At the DD-RSH-CAM level, Ni_i in InAl3P4 (indium aluminum phosphide) (P-43m, #215) (an ordered alloy) shows a shortest Ni–P separation, defect charge +2 of 2.35 Å and a shortest Ni–P separation, defect charge +1 of 2.36 Å.